Hf₃Te₂ [I4/mmm, No. 139], two-dimensional (2D) nanosheet, 2 monolayers / HSE06+D3(BJ) / density of states within about 0.2 eV of the Fermi level: 0.288 states/eV per atom
YZn₃, (001) thin film, around 10 Å in thickness / hybrid DFT (HSE06) / density of states within about 0.2 eV of the Fermi level: 0.516 states/eV per atom
AgPtRh [P4/nmm, No. 129], point defect Ni_Pt, 12.5% Ni doping / DFT (r2SCAN) / lattice constant a: 2.748 Å / lattice constant c: 12.04 Å / mean distance from the doped site to its 12 nearest neighbours: 2.761 Å / change in volume per atom: -1.093 %
CdZn4Se2Te3 [R3m], (11-20) surface, 8.4 Å film / DFT (r2SCAN) / ionization energy: 5.65 eV
GaGeY [P3m1, No. 156] / DFT (PBEsol) / density of states within about 0.4 eV of the Fermi level: 0.193 states/eV per atom
Ag₃Pt₁₃ [P6̄m2, No. 187], point defect v_Ag× (site 1 of 2), supercell size: 48 atoms / mBEEF / density of states within about 0.4 eV of the Fermi level: 1.048 states/eV per atom
Br₂ClIn [P1, No. 1], two-dimensional (2D) nanosheet, 2 monolayers / rVV10 / cleavage energy: 0.24 J/m2
S₈TiZr₃, point defect As_S (next to 1 Ti and 2 Zr) in a sheet, 1 out of 24 / BEEF-vdW (remark: doubtful: it includes the strain energy of another functional's geometry) / substitution energy: 2.61 eV
Ag₄BiIn [F4̄3m, No. 216] / LAK / computed gap between filled and empty levels: 0.000 eV
Ca₄S₅Sr(100) [C2/m, No. 12], 11.6 Å slab / DFT (r2SCAN) / surface energy: 1.32 J/m2
Hf₁₀PtSb₅ [C2, No. 5] / DFT (r2SCAN) / lattice constant a: 12.32 Å / lattice constant b: 10.99 Å / lattice constant c: 5.578 Å
Ta4Nb3 [P6/mmm] / DFT (PBEsol) / energy of formation: 0.15 eV/atom
AlGa₂Li₃O₆ [C2/m, No. 12], point defect v_Li× (site 2 of 2), supercell size: 36 atoms / hybrid DFT (HSE06) / computed widest gap near the Fermi level: 5.705 eV / computed gap between filled and empty levels: 0.204 eV / net spin moment of the cell: 1 μB / largest spin moment on one atom: 0.164 μB
Ge₂TiZr₂ [P4/mbm, No. 127] / DFT (LDA) / density of states within about 0.2 eV of the Fermi level: 1.035 states/eV per atom
BaS₃Te(001) [Pnma, No. 62], 11.0 Å slab / WC / electron affinity: 2.78 eV
zinc monoselenide (ZnSe) [P4₂/mnm, No. 136], (101) face, 10.4 Å slab / DFT (LDA) / computed band gap: 2.07 eV; vs observed: bulk ZnSe (phase not stated): band gap = 2.8 eV (77 K)
Co2AlSi2 [P-3m1], Zn substituting for Al, 1 in 9 / WC / density of states within about 0.4 eV of the Fermi level: 0.366 states/eV per atom
CaSiSr(110) [F4̄3m, No. 216], 7.8 Å slab / DFT (r2SCAN) / electron affinity: 2.92 eV
CoCuSn₂(101̄0) [P3̄m1, No. 164], 6.9 Å slab / PET-OMat-S (machine-learned potential) / surface energy: 0.93 J/m2
hafnium titanate (HfTiO₄) [Pnc2, No. 30], point defect Sc_Ti, 1 out of 4 / DFT (r2SCAN) / computed widest gap near the Fermi level: 3.471 eV / computed gap between filled and empty levels: 0.000 eV; vs observed: HfTiO4 (orthorhombic, Pbcn): optical gap = 3.42 eV (film, annealed, indirect allowed transition, XPS Hf:Ti 0.38:0.62, optical absorption)
P₃Tc(010) [Pnma, No. 62], 4.6 Å slab / PET-OMat-S (machine-learned potential) / surface energy: 1.46 J/m2
Ge₂PSc₆Te₃(010) [C2/m, No. 12], 11.8 Å slab / DFT (r2SCAN) / computed band gap: 0.00 eV
Nb3Si2 [P4/mbm], (100) surface, 10.1 Å film / DFT (r2SCAN) / surface energy: 2.59 J/m2
Ag₃AuS₂(010) [Ibam, No. 72], 6.3 Å slab / r2SCAN+D3(BJ)-ATM / electron affinity: 3.14 eV
CoGaNbRh [I4̄m2, No. 119], point defect Sn_Ga, 12.5% Sn doping / AM05 / density of states within about 0.4 eV of the Fermi level: 0.645 states/eV per atom
Ba3WO6 [R-3] / vdW-DF3-opt1 / volume: 18.2 Å³/atom
B₇N₄P₃ [Cm, No. 8], two-dimensional (2D) nanosheet, 2 monolayers / rVV10 / cleavage energy: 0.43 J/m2
AgF₄Pt [Fmmm, No. 69], point defect Co_Pt, 1 out of 4 / hybrid DFT (HSE06) (remark: doubtful: it relaxed to a cell whose proportions differ from the given one's by over 8%) / substitution energy: -5.22 eV
RhZn₄Zr₅(110) [P4/mmm, No. 123], 9.4 Å slab / PET-OMat-S (machine-learned potential) / surface energy: 1.48 J/m2
Ag₃SSe₃V [R3m, No. 160], point defect Cl_S, 1 out of 4 / DFT (r2SCAN) / lattice constant a: 8.567 Å / lattice constant c: 10.96 Å / mean distance from the doped site to its 4 nearest neighbours: 2.701 Å / change in volume per atom: 2.146 %
In₃Zr [I4/mmm, No. 139], point defect v_Zr×, In-rich case, periodic cell with 36 atoms / SevenNet-l3i5 (machine-learned potential) / defect formation energy: 0.37 eV
C₄MoTaZr₂(112̄0) [R3m, No. 160], 6.4 Å slab / optB88-vdW / work function: 3.92 eV